Calculated properties

CaAl12O19 (space group P63mc) was studied in r²SCAN, where its magnetization M equals 0.00 μ_B/atom.

Within r²SCAN, trigonal LaSnSbO₆ (space group P312, No. 149) is found to have a magnetization M of 0.00 μ_B/atom.

Within r²SCAN, FeSiB (space group No. 63) is found to have a magnetization M of 0.83 μ_B/atom.

K$_{12}$Au$_{5}$Bi (space group No. 71) was studied in r²SCAN (remark: the magnetic order is undecided), where its magnetization M equals 0.06 μ_B/atom.

Within r²SCAN, BaSnSi3O9 (space group P-6c2) is found to have a magnetization M of 0.00 μ_B/atom.

Within r2SCANh, SrMg$_{3}$SnN$_{4}$ (space group No. 8) is found to have a magnetization M of 0.00 μ_B/atom.

Mg$_{7}$Al$_{22}$O$_{40}$ (space group No. 8) was studied in r²SCAN, where its magnetization M equals 0.00 μ_B/atom.

NaP (space group No. 19) was studied in HSE, where its magnetization M equals 0.00 μ_B/atom.

Within r²SCAN, Zn$_{3}$Ga$_{2}$O$_{6}$ (space group No. 160) is found to have a magnetization M of 0.00 μ_B/atom.

IrCu3 (space group Pnma) was studied in r²SCAN, where its magnetization M equals 0.00 μ_B/atom.

BaAu$_{4}$Ga$_{4}$ (space group No. 137) was studied in r²SCAN, where its magnetization M equals 0.00 μ_B/atom.

Within r²SCAN, NiGa$_{2}$Se$_{4}$ (space group No. 164) is found to have a magnetization M of 0.00 μ_B/atom.

Al$_{2}$VO$_{5}$ (space group No. 63) was studied in r2SCAN+U (remark: the magnetic order is undecided), where its magnetization M equals 0.12 μ_B/atom.

Within r2SCANh, layered α-LiAlO$_{2}$ is found to have a magnetization M of 0.00 μ_B/atom.

Within r²SCAN, BaIn$_{2}$Te$_{4}$ (space group No. 66) is found to have a magnetization M of 0.00 μ_B/atom.

Within r²SCAN, CaCu2SiSeS3 (space group Cm) is found to have a magnetization M of 0.00 μ_B/atom.

AgMg$_{2}$AlS$_{4}$ (space group No. 121) was studied in r²SCAN, where its magnetization M equals 0.00 μ_B/atom.

Sc$_{2}$Rh$_{12}$P$_{7}$ (space group No. 174) was studied in r²SCAN, where its magnetization M equals 0.00 μ_B/atom.

Mg$_{3}$TaRh$_{4}$ (space group No. 47) was studied in r²SCAN, where its magnetization M equals 0.00 μ_B/atom.

RaPb$_{3}$O$_{4}$ (space group No. 190) was studied in HSE, where its magnetization M equals 0.00 μ_B/atom.

Cs6TiS4 (space group P63mc) was studied in r2SCAN+rVV10, where its magnetization M equals 0.00 μ_B/atom.

Within r²SCAN, LaMnSbO$_{6}$ (space group No. 33) is found to have a magnetization M of 0.00 μ_B/atom.

Within r²SCAN, TiTa$_{5}$C$_{4}$ (space group No. 12) is found to have a magnetization M of 0.00 μ_B/atom.

Within r²SCAN, Ba$_{2}$YF$_{7}$ (space group No. 15) is found to have a magnetization M of 0.00 μ_B/atom.

Within r²SCAN, Zr2Zn (space group I4/mmm) is found to have a magnetization M of 0.00 μ_B/atom.

Within r²SCAN, La$_{3}$Zn$_{3}$Ge$_{2}$SbO$_{14}$ (space group No. 143) is found to have a magnetization M of 0.00 μ_B/atom.

Li2Zn3Ti6O16 (space group P21) was studied in HSE, where its magnetization M equals 0.00 μ_B/atom.

Within r²SCAN, SrAl$_{9}$ZrO$_{15}$(BO$_{3}$) (space group No. 176) is found to have a magnetization M of 0.00 μ_B/atom.

LaSc$_{3}$S$_{6}$ (space group No. 11) was studied in r2SCAN+rVV10, where its magnetization M equals 0.00 μ_B/atom.

Within r²SCAN, MgHgSn$_{2}$P$_{4}$ (space group No. 82) is found to have a magnetization M of 0.00 μ_B/atom.

Ag$_{2}$GeS$_{3}$ (space group No. 36) was studied in HSE06+D3, where its magnetization M equals 0.00 μ_B/atom.

Mn$_{2}$Pt$_{5}$Ga (space group No. 55) was studied in r²SCAN (remark: the magnetic order is undecided), where its magnetization M equals 0.00 μ_B/atom.